Relaxed structures from a DFT study of N on O's site near the interface of SiO2 on the polar faces of GaN

They can include metastable forms and reference structures, such as a clean host or a free molecule. Learned potentials proposed many of the starting structures, and made any amorphous part.

A periodic cell (Ga158H12N151O145Si66, charge +2, net moment 1 μB), relaxed in HSE06:
532
Lattice="11.0371 11.4701 0 -11.9201 11.4701 0 0.483 -0.349 25.1699" pbc="T T T"
N 2.306 8.873 0.432
N -3.054 7.268 0.483
N -3.447 18.69 0.506
N 1.867 20.28 0.501
N 4.612 11.134 0.598
N -2.077 4.212 0.662
N 3.24 5.754 0.709
N 0.122 6.504 0.71
N -6.098 8.025 0.721
N 5.427 8.036 0.687
N -2.556 15.659 0.713
N 5.818 16.362 0.733
N 2.79 17.189 0.735
N -0.324 17.927 0.746
N 1.037 3.482 0.832
N -0.793 9.588 0.806
N -3.822 10.401 0.847
N 7.75 10.39 0.834
N -9.93 11.918 0.814
N 1.443 11.942 0.849
N -5.679 16.359 0.755
N -1.192 21.035 0.841
N -1.091 1.205 0.868
N -6.912 11.1 0.852
N -1.624 12.666 0.916
N -4.745 13.397 0.943
N 6.788 13.412 0.882
N -7.817 14.167 0.941
N 0.561 14.934 0.871
N 3.68 14.193 0.967
Ga -3.456 5.457 1.231
Ga -1.235 7.756 1.238
Ga 4.082 9.372 1.212
Ga -0.34 4.755 1.346
Ga 1.885 7.084 1.259
Ga -4.308 8.576 1.344
Ga 7.219 8.58 1.315
Ga -10.433 10.074 1.339
Ga 1.016 10.102 1.31
Ga 3.28 12.358 1.348
Ga -3.908 16.924 1.275
Ga 1.435 18.494 1.307
Ga -1.656 19.205 1.266
Ga -2.457 2.445 1.391
Ga 2.785 4.016 1.425
Ga 5.005 6.236 1.376
Ga -7.433 9.3 1.35
Ga 6.335 11.604 1.38
Ga 2.323 15.45 1.448
Ga -0.81 16.196 1.394
Ga 4.563 17.664 1.383
Ga 0.631 1.703 1.47
Ga -2.059 10.897 1.479
Ga 9.484 10.913 1.482
Ga -5.162 11.608 1.522
Ga -8.199 12.372 1.508
Ga 0.111 13.169 1.511
Ga -2.955 13.912 1.461
Ga -6.054 14.673 1.548
Ga 5.456 14.661 1.514
N -3.415 5.507 3.231
N 1.9 7.056 3.238
N -1.234 7.785 3.229
N 4.092 9.328 3.211
N -0.322 4.73 3.301
N 4.989 6.27 3.313
N 7.197 8.55 3.269
N -4.3 8.55 3.293
N -7.396 9.307 3.309
N -10.448 10.078 3.297
N 1.013 10.075 3.272
N 6.316 11.6 3.336
N 3.234 12.363 3.327
N -0.783 16.189 3.343
N -3.865 16.973 3.262
N 4.545 17.728 3.323
N 1.453 18.509 3.279
N -1.666 19.248 3.253
N 0.609 1.678 3.394
N -2.509 2.444 3.351
N 2.78 3.986 3.358
N -2.078 10.847 3.409
N 9.429 10.859 3.404
N -5.172 11.6 3.44
N -8.244 12.376 3.427
N 0.13 13.146 3.429
N -2.98 13.912 3.41
N 5.434 14.665 3.426
N 2.322 15.444 3.379
N -6.061 14.671 3.457
Ga -2.098 4.247 3.937
Ga 3.217 5.785 3.943
Ga 0.12 6.533 3.887
Ga -2.973 7.266 3.93
Ga 5.418 8.067 3.916
Ga 2.348 8.827 3.92
Ga -0.744 9.549 3.94
Ga -0.33 17.988 3.923
Ga -3.416 18.741 3.939
Ga -1.181 21.016 3.947
Ga -1.177 1.183 4.003
Ga 1.007 3.481 3.981
Ga -5.154 4.997 3.97
Ga -6.061 8.037 3.965
Ga -3.838 10.313 4.015
Ga 7.644 10.328 3.96
Ga -6.939 11.074 4.033
Ga 4.548 11.088 3.951
Ga -10.021 11.847 4.009
Ga 1.468 11.849 3.963
Ga -1.641 12.637 4.036
Ga 6.764 13.378 3.989
Ga 3.649 14.149 3.997
Ga 0.555 14.939 4.008
Ga -2.554 15.715 3.982
Ga -5.608 16.483 3.992
Ga 2.776 17.232 3.963
Ga 1.889 20.274 3.976
Ga -4.734 13.392 4.056
Ga -7.838 14.177 4.052
N 0.999 3.463 5.913
N -2.107 4.246 5.89
N 3.227 5.765 5.888
N 0.126 6.524 5.861
N -2.978 7.279 5.896
N -6.053 8.046 5.931
N 5.425 8.053 5.889
N -9.137 8.822 5.927
N 2.349 8.831 5.882
N -0.739 9.561 5.897
N 7.637 10.324 5.915
N 4.547 11.09 5.914
N -10.031 11.848 5.949
N 1.451 11.85 5.916
N 6.738 13.386 5.926
N 3.638 14.161 5.947
N 0.551 14.929 5.937
N -2.558 15.712 5.93
N -5.62 16.474 5.938
N 5.864 16.47 5.918
N 2.786 17.229 5.905
N -0.321 17.987 5.892
N -3.419 18.746 5.901
N -1.177 21.025 5.899
N -3.846 10.32 5.962
N -6.938 11.085 5.982
N -1.644 12.628 5.985
N 9.849 12.637 5.951
N -4.754 13.389 5.985
N -7.845 14.169 5.991
Ga -0.333 4.733 6.512
Ga 1.904 7.042 6.493
Ga -1.208 7.79 6.524
Ga 9.412 10.823 6.535
Ga 3.211 12.361 6.546
Ga 8.499 13.924 6.52
Ga 5.42 14.682 6.544
Ga -0.779 16.196 6.54
Ga 1.458 18.496 6.519
Ga -1.657 19.26 6.54
Ga 0.587 1.68 6.566
Ga 2.741 4.005 6.562
Ga -3.425 5.504 6.577
Ga 4.979 6.278 6.57
Ga -4.288 8.542 6.593
Ga 7.186 8.55 6.565
Ga -7.374 9.3 6.605
Ga 4.111 9.313 6.564
Ga 1.013 10.079 6.564
Ga -2.065 10.815 6.569
Ga -5.165 11.598 6.601
Ga 6.316 11.601 6.553
Ga -8.276 12.364 6.586
Ga 0.15 13.137 6.567
Ga -2.983 13.922 6.561
Ga -6.063 14.696 6.586
Ga 2.309 15.457 6.555
Ga -3.871 16.982 6.602
Ga 4.543 17.728 6.579
Ga 0.561 21.544 6.591
N 1.927 7.042 8.421
N 8.476 13.92 8.447
N 1.48 18.505 8.444
N 0.598 1.667 8.519
N 2.709 4.011 8.499
N -0.342 4.709 8.457
N -3.451 5.501 8.54
N 4.983 6.269 8.535
N -1.216 7.793 8.478
N 7.192 8.551 8.53
N 4.124 9.311 8.541
N 1.01 10.085 8.541
N -2.057 10.802 8.526
N 9.429 10.806 8.485
N 6.32 11.605 8.51
N -8.284 12.363 8.54
N 3.199 12.365 8.497
N 0.159 13.13 8.525
N -3.009 13.915 8.49
N -6.078 14.695 8.533
N 5.401 14.693 8.492
N 2.274 15.473 8.495
N -0.79 16.176 8.484
N 4.544 17.731 8.54
N -1.666 19.262 8.494
N -4.281 8.556 8.563
N -7.36 9.306 8.585
N -5.161 11.601 8.564
N -3.892 16.973 8.566
N 0.562 21.552 8.561
Ga 0.159 6.513 8.983
Ga -1.653 12.639 9.023
Ga 9.816 12.639 9.003
Ga -0.293 17.983 9.003
Ga -2.109 4.213 9.111
Ga 2.331 8.791 9.13
Ga -6.937 11.124 9.144
Ga 4.546 11.128 9.113
Ga 6.721 13.412 9.116
Ga -7.883 14.203 9.062
Ga 3.608 14.19 9.052
Ga -2.556 15.685 9.144
Ga 0.967 3.457 9.183
Ga 3.209 5.774 9.176
Ga -2.96 7.265 9.18
Ga -6.021 8.008 9.207
Ga 5.456 8.024 9.201
Ga -0.729 9.531 9.202
Ga -3.814 10.339 9.202
Ga 7.667 10.337 9.155
Ga -10.038 11.857 9.221
Ga 1.467 11.857 9.213
Ga -4.762 13.411 9.156
Ga 0.533 14.925 9.179
Ga 5.823 16.443 9.235
Ga -5.661 16.462 9.248
Ga 2.768 17.231 9.178
Ga -3.418 18.751 9.201
Ga 1.872 20.253 9.151
Ga -1.189 21.007 9.206
N 0.222 6.512 10.847
N 9.779 12.648 10.877
N -1.69 12.651 10.902
N -7.949 14.229 10.947
N 3.543 14.224 10.936
N -0.231 17.985 10.867
N -2.126 4.199 11.05
N 3.221 5.761 11.102
N 2.368 8.798 11.079
N 7.733 10.363 11.103
N 4.532 11.147 11.098
N -4.813 13.405 11.121
N 6.679 13.423 11.065
N -2.577 15.66 11.089
N 2.778 17.231 11.102
N 1.91 20.265 11.103
N 0.89 3.421 11.206
N -2.961 7.25 11.154
N -5.999 8.042 11.228
N 5.476 8.047 11.225
N -0.693 9.477 11.244
N -3.768 10.379 11.194
N -6.951 11.138 11.163
N 0.452 14.899 11.2
N -3.422 18.733 11.18
N -1.146 20.951 11.248
N -10.018 11.863 11.274
N 1.489 11.87 11.267
N -5.712 16.429 11.262
N 5.772 16.421 11.254
Ga -7.372 9.311 11.457
Ga 4.122 9.339 11.46
Ga -0.381 4.837 11.584
Ga 8.473 13.88 11.647
Ga -0.823 16.307 11.602
Ga 0.411 1.57 11.704
Ga -1.125 7.582 11.657
Ga -1.926 10.905 11.672
Ga 9.525 10.907 11.664
Ga -5.155 11.627 11.746
Ga 6.354 11.627 11.687
Ga -8.226 12.512 11.671
Ga 3.305 12.513 11.719
Ga 0.009 13.047 11.672
Ga -3.004 13.871 11.677
Ga -6.218 14.604 11.712
Ga 5.274 14.581 11.715
Ga -1.584 19.061 11.666
Ga 2.698 4.002 11.792
Ga -3.458 5.431 11.764
Ga 1.886 6.999 11.771
Ga -4.203 8.571 11.834
Ga 2.273 15.459 11.781
Ga -3.909 16.919 11.784
Ga 1.438 18.455 11.785
Ga 7.262 8.621 11.883
Ga 1.098 10.032 11.912
Ga 0.626 21.496 11.926
Ga 4.9 6.273 11.969
Ga 4.462 17.722 11.959
O -0.851 6.045 13.031
O -1.299 17.51 13.049
O -0.927 11.795 13.172
O 10.535 11.83 13.161
O 4.435 13.539 13.199
O -7.016 13.557 13.201
H 2.724 3.923 13.324
H 1.653 6.944 13.283
H 2.276 15.393 13.311
H 1.225 18.407 13.3
O 6.219 11.332 13.431
O -3.054 13.32 13.42
O 8.52 13.482 13.414
O -3.279 5.294 13.554
O -5.35 11.14 13.598
O -3.734 16.772 13.576
O -4.002 8.81 13.653
O 7.395 8.958 13.672
O -10.071 9.764 13.687
O 1.482 9.795 13.659
O 4.761 6.373 13.797
O 4.317 17.907 13.778
Si -1.856 5.57 14.229
Si -2.057 12.361 14.233
Si 9.398 12.418 14.234
Si -2.305 17.035 14.243
Si 7.085 10.381 14.389
Si -4.222 10.136 14.491
O -7.833 10.608 14.659
O -2.897 11.026 14.708
O 8.524 11.13 14.706
Si 4.51 13.915 14.803
Si -6.97 13.997 14.784
O -1.292 4.253 14.944
O 3.126 8.071 14.905
Si -9.079 9.531 14.91
Si 2.396 9.509 14.937
O 3.58 10.628 14.944
O 5.599 15.136 14.873
O -5.889 15.205 14.861
O -1.763 15.68 14.913
Si -6.383 11.182 14.982
O 2.675 19.565 14.96
Si 3.905 6.678 15.133
Si 3.457 18.154 15.121
O -1.84 6.816 15.262
O 3.061 14.398 15.33
O 2.353 16.96 15.305
O -2.263 18.259 15.297
O 2.81 5.481 15.37
O -8.395 14.402 15.389
O -0.887 1.687 15.457
O -1.347 13.131 15.452
O -6.435 12.666 15.562
O 0.997 3.486 15.73
O -5.331 10.172 15.705
O 6.131 10.28 15.709
O 4.981 12.687 15.725
O 0.534 14.952 15.7
Si -0.576 3.206 15.937
Si -1.033 14.659 15.922
Si 2.04 15.499 15.929
Si 2.49 4.028 15.997
O -4.119 5.879 16.014
Si 4.752 11.096 15.966
O -4.579 17.408 16.025
Si -5.161 15.883 16.145
Si 6.327 15.817 16.152
O 1.56 9.605 16.302
O -9.793 9.793 16.328
Si -2.954 6.963 16.405
Si -3.38 18.455 16.434
O -6.712 6.796 16.523
O 4.753 6.819 16.551
O -3.246 8.572 16.56
O 8.279 8.575 16.625
O -4.028 14.854 16.64
O 7.465 14.811 16.681
O -0.944 9.912 16.835
O -1.335 21.399 16.802
O 5.187 15.944 17.299
O -6.303 15.965 17.295
Si 9.108 9.71 17.449
O -1.606 14.802 17.447
O -1.136 3.365 17.463
Si 0.523 9.644 17.503
Si -2.417 9.672 17.451
O 4.237 10.826 17.474
O 2.174 15.616 17.51
Si 0.126 21.139 17.481
O 2.611 4.12 17.586
O -3.333 10.998 17.599
O 8.183 11.021 17.648
Si 4.821 17.431 17.844
Si 5.245 5.975 17.865
O -2.386 6.542 17.853
O -2.829 17.964 17.87
Si -2.668 3.238 18.03
Si -3.148 14.703 17.997
O -8.136 12.647 18.231
O 0.163 19.669 18.196
O 0.519 8.237 18.318
O 0.927 10.852 18.515
O -10.581 10.819 18.584
O -4.89 6.473 18.668
O 6.577 6.46 18.697
O -3.48 13.313 18.733
O 8.105 13.33 18.808
O 4.047 5.845 18.939
Si -3.917 11.779 18.899
Si 2.307 16.363 18.915
O 3.617 17.323 18.908
Si 2.706 4.935 18.955
Si -3.359 6.014 19.041
O -2.111 9.233 18.978
O 9.474 9.259 18.968
Si 4.452 11.305 19.005
O -5.513 11.567 19.033
Si 7.592 11.81 18.953
O -3.122 4.411 19.061
O 6.005 11.722 19.108
O -3.597 15.844 19.06
Si -3.813 17.454 19.052
O 1.419 5.875 19.188
O 1.022 17.308 19.199
O 3.58 12.649 19.279
N -7.879 12.713 19.509
Si 0.533 18.811 19.529
Si 0.965 7.367 19.61
O 2.483 15.153 19.948
O 4.031 10.067 19.994
Si 0.77 11.371 20.047
O 2.797 3.793 20.093
Si -10.733 11.364 20.099
Si -6.726 11.505 20.076
O -7.333 10.005 20.229
O 1.778 19.593 20.207
O 1.516 1.475 20.294
O 2.253 8.082 20.264
Si -2.044 10.149 20.323
Si 9.444 10.116 20.346
O -3.315 11.142 20.267
O 8.187 11.113 20.294
O 1.219 12.908 20.265
Si 2.705 13.593 20.273
O -2.899 6.663 20.436
O -0.77 11.123 20.457
Si -8.987 13.718 20.457
O -3.336 18.073 20.451
O 10.729 11.062 20.587
O -0.721 18.675 20.565
O -0.279 7.205 20.659
Si 2.879 9.412 20.942
Si -8.632 9.368 20.993
O 1.694 10.507 21.044
O -9.699 10.586 21.075
Si -1.752 7.422 21.286
Si -2.17 18.842 21.266
O -2.052 9.008 21.447
O -2.514 20.414 21.439
O -6.324 12.017 21.578
O 3.52 13.677 21.661
O -8.303 13.709 21.941
O 4.914 11.524 22.344
O -8.287 8.885 22.494
O 3.256 8.974 22.47
Si -7.051 13.001 22.64
O -1.904 6.851 22.819
Si 4.369 12.95 22.805
O -2.252 18.238 22.795
O 5.766 8.977 23.409
O 4.942 4.498 23.483
O -0.445 4.703 23.488
O 1.148 7.664 23.498
O -5.977 9.062 23.532
O -0.882 16.034 23.54
O 4.527 16.027 23.479
O 0.715 19.003 23.539
O -1.475 2.26 23.571
O -3.113 4.339 23.595
O 2.351 5.055 23.565
O -5.962 13.698 23.567
O -2.195 13.695 23.641
O 5.558 13.721 23.596
O -3.572 15.874 23.627
O 1.904 16.421 23.604
O 1.381 1.112 23.698
O -4.576 6.643 23.65
O 7.007 6.592 23.66
O -7.826 11.838 23.684
O 0.643 12.643 23.744
O 4.305 6.93 23.798
O -3.333 8.727 23.805
Si 2.302 8.724 23.776
O 8.375 8.671 23.838
Ga 5.641 10.719 23.77
O 9.969 10.691 23.821
O -1.784 10.752 23.781
O 7.387 11.247 23.79
O -4.414 11.252 23.831
O 3.751 18.408 23.844
Si 1.878 20.037 23.839
Ga 0.789 5.926 23.919
Si -3.027 7.157 23.93
O -9.87 10.049 23.945
O 1.62 10.205 23.877
O 3.226 12.511 23.935
Si -3.36 18.557 23.932
Si -1.646 3.79 24.002
Ga -5.316 15.516 23.985
Ga 6.17 15.464 23.955
Ga 0.338 17.275 23.964
Ga -0.437 0.899 24.065
Si 3.8 5.407 24.084
Si -5.824 7.609 24.128
Si 5.763 7.581 24.087
Ga -6.123 10.729 24.135
Ga -1.097 12.378 24.115
Si -2.153 15.231 24.06
Si 3.34 16.836 24.11
Si 8.498 10.211 24.235
Si -3.221 10.256 24.241
Si -9.444 11.563 24.227
Si 1.851 11.753 24.261
H 1.547 3.094 24.981
H -0.351 9.344 24.96
H 7.224 13.015 25.029
H 1.055 14.535 25.019
H -0.749 20.803 24.996
H -4.287 12.981 25.091
H -7.198 13.811 25.1
H 4.244 13.861 25.122
